Calculated properties

DFT (LDA) predicts that HfNi₂Si₂ [I4/mmm] (at 5 gigapascals) has a density of states within about 0.2 eV of the Fermi level of 0.507 states/eV per atom.

DFT-HSE06 predicts that ordered ScAl₀.₅In₀.₅ [Fm-3m] has a density of states within about 0.2 eV of the Fermi level of 0.386 states/eV per atom, a mean Fermi velocity of 4.162 10⁵ m/s, a shear modulus (Hill average) of 31.88 GPa, a Young's modulus (Hill average) of 83.96 GPa, an elastic constant C11 of 85.95 GPa and an elastic constant C12 of 71.68 GPa.

OFR2 gives TaTi₃CN [Cm] a density of states within about 0.2 eV of the Fermi level of 0.736 states/eV per atom.

r²SCAN+SOC predicts that Hf₃CN₂ [Immm] has a density of states within about 0.2 eV of the Fermi level of 0.248 states/eV per atom.

DFT (LDA) gives RhCu₇ [P4/mmm] a density of states within about 0.2 eV of the Fermi level of 0.426 states/eV per atom.

revTPSS gives Rh₄TiAl₅ [P4/mmm] a density of states within about 0.2 eV of the Fermi level of 0.342 states/eV per atom.

SG4 predicts that ScZr₂HgN [P4/mmm] has a density of states within about 0.2 eV of the Fermi level of 0.566 states/eV per atom, a shear modulus (Hill average) of 86.28 GPa, a Young's modulus (Hill average) of 216.6 GPa, an elastic constant C11 of 296.6 GPa, an elastic constant C12 of 91.33 GPa and an elastic constant C13 of 75.73 GPa.

WC gives Heusler ScCu₂In [Fm-3m] (-1% isotropic strain within the (001) plane) a density of states within about 0.2 eV of the Fermi level of 0.374 states/eV per atom and a mean Fermi velocity of 5.892 10⁵ m/s.

r²SCAN-L predicts that MgZr₂C [P6₃/mmc] has a density of states within about 0.2 eV of the Fermi level of 0.774 states/eV per atom.

DFT-r2SCAN predicts that Y₂GaAg [Fm-3m] has a density of states within about 0.2 eV of the Fermi level of 0.619 states/eV per atom, a mean Fermi velocity of 3.274 10⁵ m/s, a Drude plasma energy (mean over directions) of 3.157 eV and a resistivity times mean free path, ρλ (mean over directions) of 20.22 10⁻¹⁶ Ω m².

DFT-r2SCAN gives CdCuOS [P4/nmm] (-0.75% biaxial strain in the (100) plane) a density of states within about 0.2 eV of the Fermi level of 0.244 states/eV per atom, an energy relative to the unstrained cell of 0.447 meV/atom and a mean in-plane stress, positive in tension of -0.746 GPa.

DFT-r2SCAN predicts that SrPtZn2 [R-3m] has a density of states within about 0.2 eV of the Fermi level of 0.462 states/eV per atom, a mean Fermi velocity of 6.112 10⁵ m/s, a Drude plasma energy (mean over directions) of 5.358 eV, a Drude plasma energy (in the basal plane) of 6.295 eV, a Drude plasma energy (along c) of 2.622 eV and a resistivity times mean free path, ρλ (mean over directions) of 14.05 10⁻¹⁶ Ω m².

HSE12s+SOC gives Ta₄Ti₂C₃ [P3m1] a density of states within about 0.2 eV of the Fermi level of 0.549 states/eV per atom.

DFT-r2SCAN predicts that MoRh₂ [Cmcm] has a density of states within about 0.2 eV of the Fermi level of 0.827 states/eV per atom, a Drude plasma energy (mean over directions) of 4.891 eV and a resistivity times mean free path, ρλ (mean over directions) of 8.895 10⁻¹⁶ Ω m².

DFT (LDA) predicts that Sr₂IrZnC [P4/mmm] has a density of states within about 0.2 eV of the Fermi level of 0.505 states/eV per atom.

BEEF-vdW predicts that TaWGe [P4/nmm] (in the unit cell of TaVGe) has a density of states within about 0.2 eV of the Fermi level of 0.555 states/eV per atom.

DFT-r2SCAN predicts that CaTiNiAs2 [I-4m2] has a density of states within about 0.2 eV of the Fermi level of 0.196 states/eV per atom.

DFT-r2SCAN predicts that B2 IrAl (biaxially strained by +2.25% in the (110) plane, cell otherwise fixed) has a density of states within about 0.2 eV of the Fermi level of 0.291 states/eV per atom, a mean Fermi velocity of 3.561 10⁵ m/s, an energy relative to the unstrained cell of 23.03 meV/atom and a mean in-plane stress, positive in tension of 11.52 GPa.

DFT-HSE06 gives BaCuGe [P-6m2] a density of states within about 0.2 eV of the Fermi level of 0.461 states/eV per atom and a mean Fermi velocity of 5.658 10⁵ m/s.

v2-sregTM gives RuPt₂Al₄ [R-3m] (uniaxially strained by +2% along [0001]) a density of states within about 0.2 eV of the Fermi level of 0.257 states/eV per atom.

DFT-r2SCAN predicts that linzhiite (FeSi₂) (ε = +2% along [001], all other strain components zero) has a density of states within about 0.2 eV of the Fermi level of 0.391 states/eV per atom, a mean Fermi velocity of 2.588 10⁵ m/s, an energy relative to the unstrained cell of 7.222 meV/atom and a uniaxial stress, positive in tension of 9.214 GPa.

AM05 predicts that ordered BaAl₂Si₁.₅Sn₀.₅ [P-4m2] has a density of states within about 0.2 eV of the Fermi level of 0.370 states/eV per atom.

DFT-r2SCAN gives Ag2Cu3Zn [P4/mmm] a density of states within about 0.2 eV of the Fermi level of 0.282 states/eV per atom.

DFT-PBEsol gives TbRu₂B₂ [I4/mmm] (uniaxially strained by -0.5% along [110]) a density of states within about 0.2 eV of the Fermi level of 1.662 states/eV per atom, a spin polarisation near the Fermi level of -64.47 %, a largest spin moment on one atom of 5.957 μB, an energy relative to the unstrained cell of 0.286 meV/atom and a uniaxial stress, positive in tension of -1.084 GPa.